| crystal | space group | case | functional | remark | result |
|---|---|---|---|---|---|
| gas-phase dissociative ionization e⁻ + GaF3(thf) → GaF3 + THF⁺ + 2 e⁻ | - | thf: tetrahydrofuran | PBE0-D3(BJ)//ωB97X-D3(BJ) | not checked against measurements | thermochemical threshold at 0 K 10.42 eV |
| Si | - | Fe(i) center, charge +1, spin 3/2, about C3v symmetry, nucleus: Si with 4 Si at 2.33 to 2.39 Å and 1 Fe at 2.47 Å, 2.47 Å from the atom with the most spin | PBEsol on HSE06 geometries | the isotropic part lacks core polarization | isotropic HFCC of ²⁹Si 1.25 MHz; anisotropic ²⁹Si hyperfine constant b (A∥ = a + 2b) 1.14 MHz |
| the aqueous cleavage of the In-N bond of [In(OH)3-NH2]⁻ (a cluster model of InN in an alkali) by OH⁻ | - | 3 further explicit waters, etchant at 1 mol/L, hydrolysis | DLPNO-CCSD(T)/CBS//B3LYP-D4 plus ωB97M-V/SMD solvation | this method missed its lab check; continuum solvation is poor at so high a charge; includes the metal's uptake of water; the metal may hold too few waters | complexation free energy at 25 °C (reactant complex minus separated reactants) -27.2 kJ/mol; ΔG_TS relative to the free reactants for In–N bond scission at 25 °C -7.1 kJ/mol; relative Gibbs energy of the post-reaction complex (25 °C, separated reactants as zero) -20.9 kJ/mol |
| SiH2CH3 adsorbed on the (111) facet of NiSi2 with Si as the terminating layer | - | - | rev-vdW-DF2 | - | q_ads (Bader) 0.17 e; ΔΦ_ads at an area of 1.15 nm² per adsorbate -0.20 eV; ω_max of the adsorbate (harmonic) 3018 cm^-1 |
| HfO2, o-phase, Pbca, antipolar | - | polar-phase (011) in-plane lattice, ε_∥ = -3%, this phase in its lowest-energy epitaxial orientation | r²SCAN+rVV10 | - | average Bader charge of Hf 2.72 e; average Bader charge of O -1.36 e |
| an isolated pair of neutral Rh and Hf atoms | - | lowest electronic state found, classical scattering by the repulsive part of the potential, by centre-of-mass energy | scalar-relativistic MP2 | not checked against measurements; less sure, as one determinant describes the pair poorly; far from CCSD(T), as second order isn't enough | diffusion cross-section Q⁽¹⁾ at E = 100 eV 4.60 Å²; diffusion cross-section Q⁽¹⁾ at E = 300 eV 3.16 Å²; diffusion cross-section Q⁽¹⁾ at E = 1000 eV 1.90 Å²; diffusion cross-section Q⁽¹⁾ at E = 3000 eV 1.08 Å² |
| antiparallel bilayer of WSi2N4 in AbBcBbA CbBaBbC stacking | - | anion positions in capital letters, lowest atomic plane first | optB86b-vdW | not checked against measurements | energy of the valence band top measured from the vacuum level above -5.282 eV; conduction band edge with respect to the vacuum level above the slab -3.233 eV |
| Si at the Ir Σ11 (113) symmetric tilt GB with [1-10] tilt axis (fcc) | - | one segregated atom for every 0.86 nm² of boundary | DFT (r2SCAN) | not checked against measurements | segregation energy to the free surface, referenced to a substitutional solute in bulk Ir, most favourable site on either fracture surface (negative favours segregation) -1.89 eV |
| Ta3AlC2 MAX phase | - | (0001) single crystal, in-plane transport perpendicular to [11-20], fully diffuse surface scattering (p = 0) | r²SCAN + a Boltzmann size-effect model | not checked against measurements; its bulk resistivity comes from a calculation that missed its lab check | resistivity at 295 K for a film thickness of 5 nm 65.6 uOhm cm; resistivity at 295 K for a film thickness of 10 nm 47.6 uOhm cm; resistivity at 295 K for a film thickness of 20 nm 36.7 uOhm cm |
| gaseous BCl(OEt) | - | name: chloro(ethoxo)boron | binary-encounter-Bethe (BEB) theory on Hartree-Fock orbitals with an ωB97M-V threshold | not checked against measurements | total EI cross section (10 eV) 0.222 Å²; total EI cross section (12 eV) 0.440 Å²; total EI cross section (15 eV) 1.22 Å²; total EI cross section (20 eV) 3.52 Å²; total EI cross section (30 eV) 7.17 Å²; total EI cross section (50 eV) 10.4 Å² |
| O-atom transfer WO2Cl2(g) + CO(g) → WOCl2(g) + CO2(g) | - | - | r²SCAN-D4//ωB97X-D3(BJ) | the same calculation in ωB97M-V missed its lab check on activation energies; the saddle lies below the separated products; strong spin-orbit coupling is left out | enthalpic barrier at 298 K from infinitely separated reactants along the singlet reaction path 75.0 kJ/mol |
| free-standing (110) slab of monoclinic (P21/c) Hf0.5Zr0.5O2 with 8 cation layers | - | Hf and Zr ordered on alternate planes, bare slab biaxially strained by -3% | r²SCAN+rVV10 | not checked against measurements | surface energy σ (mean of both faces, relative to the equally strained crystal) 1.99 J m-2; E − E_bulk(monoclinic P21/c, unstrained) 626.5 meV per cation; E_bulk(parent crystal, same strain) − E_bulk(monoclinic P21/c, unstrained) 68.7 meV per cation; absolute vacuum-level difference between the two surfaces 0.06 eV |
| α-cristobalite SiO2(101) slab bearing 4.9 single silanols (≡Si-OH) per square nanometer of surface | - | band of the Si-O stretch of OH bonded to Si (mixed with the torsion of OH bonded to Si; motion of the slab's own bonds; 2 modes per cell) at the reacting site after the step O-H* + Hf(NEtMe)4 → O-Hf(NEtMe)3* + HNEtMe, 1.6 nm² per periodic cell | r²SCAN+rVV10 | such values missed their lab check in r2SCAN+rVV10; the product may have lower forms | min. harmonic freq. in the band 975 cm^-1; maximum harmonic wavenumber among the band's modes 980 cm^-1 |
| gaseous Bi(OH) | - | name: hydroxobismuth | ωB97M-V without VV10//ωB97X-D3(BJ) | not checked against measurements | isotropic static electronic polarizability 7.88 Å^3 |
| an O vacancy with added NH near the interface of amorphous HfO2 on amorphous In3GaZn2O8 | - | 0.5 Å into the amorphous In3GaZn2O8 from interface 1 | TASK | one site in one model; a metastable level in HSE06; the glass itself may hold the carrier; the passivant doesn't stay bonded at the defect; includes a wider rearrangement of the stack; the same calculation in HSE06 missed its lab check | +4/+3 CTL referenced to the VBM of amorphous In3GaZn2O8 0.60 eV; +3/+2 CTL referenced to the VBM of amorphous In3GaZn2O8 0.49 eV; +2/+1 CTL referenced to the VBM of amorphous In3GaZn2O8 0.21 eV |
| bare, unpassivated (100) TiN | - | surface Ti atom (bonded to 5 N, and to N of the adsorbate; level with the adsorbate-free surface's top heavy atom; one of 2 alike) beside intact adsorbed Zr(NMe2)4, coverage 0.86 × 10¹⁴ cm⁻² | PBEsol ΔSCF on r²SCAN+rVV10 geometries | its lab check passed, but had no case like this | titanium 2p3/2 core-electron binding energy shift (ΔCEBE) from the same level in the substrate 0.14 eV |
| gaseous Fe(C4H6)(CO)3 | - | name: (butadiene)tricarbonyliron | ωB97M-V//ωB97X-D3(BJ) | not checked against measurements; the double hybrid and the other functionals disagree | adiabatic electron affinity (AEA) for forming the rearranged anion 0.66 eV; vertical detachment energy of the rearranged negative ion 2.46 eV |
| the sixth transition state in the aqueous cleavage of the Si-N bond of Si(NH2)3-NHSiH3 (a cluster model of silicon nitride) by acid hydrolysis with H3O⁺ | - | 3 further explicit waters, etchant at 1 mol/L, associative path; at this point: H transfer | B3LYP-D4/C-PCM | - | Si-N bond distance (bond to the leaving group) 2.014 angstrom; magnitude of the imaginary frequency ν‡ 962 cm^-1 |
| Zn(C2H5) adsorbed on Ru(0001) | - | - | RPBE//rev-vdW-DF2 | the same calculation in rev-vdW-DF2 missed its lab check | energy of formation from Zn(s), CH4(g) and H2(g) 1.02 eV |
| single Ru-for-Al substitution 4.4 Å under the mixed Al–Ir termination of IrAl(110) | - | - | rev-vdW-DF2 | - | z(Ru) − z(top atoms of clean surface) -4.35 angstrom; Ru displacement from the ideal lattice site 0.04 angstrom; d_min(Ru–Ir) 2.59 angstrom; d_min(Ru–Al) 2.95 angstrom; Bader effective charge of Ru 0.09 e; largest atomic displacement in the host lattice 0.09 angstrom |
| SnO2(110) (rutile, fluorinated, F coverage 9.3 nm⁻²) | - | reaction Sn* + 4 F* + Al(CH3)3(g) → Sn vacancy + SnF3(CH3)(g) + AlF(CH3)2(g) at a top Sn atom (originally bonded to 5 O and 1 F), 1.29 nm² slab cell | r²SCAN+rVV10 | this method missed its lab check on which materials etch; sensitive to the slab's thickness | overall reaction energy per removed atom 4.10 eV |
| Ta2C | P-3m1 | Cu migration by the vacancy mechanism, on Ta's site, paired with a vacancy of Ta | DFT (r2SCAN) | - | Bader charge on Cu at the saddle point -0.15 e; local magnetic moment on Cu in the transition state 0.0 μ_B; relaxation volume at the saddle point -6.5 Å^3; shortest Cu-C interatomic distance at the saddle point 2.22 angstrom |
| zinc-blende Si0.5Ge0.5 | - | V(Si)–Ga(Si) center, ordered compound, not a random alloy, M_tot(q = 0) = 1 μB, M_tot(q = -1) = 0 μB | DFT (r2SCAN) | the same atoms are lower as another defect; the spin is unsure; may be a broken-symmetry spin state; this method missed its lab check | ε(0/-) − E_v 0.16 eV; E_c − ε(0/-) 0.62 eV |
| Mo(110)-(2×1) with 0.5 ML of O in threefold hollow sites | - | C atom (in C9H17N2Zr; bonded to 3 H and N; one of 4 alike) of reacted ZrCp(NMe2)3 (split into C9H17N2Zr (on Mo and O) and C2H6N (on Mo)), coverage 0.89 × 10¹⁴ cm⁻² | PBEsol ΔSCF on r²SCAN+rVV10 geometries | its lab check passed, but had no case like this; other products may be lower | BE(C 1s) relative to the Fermi edge with single-line experimental calibration 285.14 eV |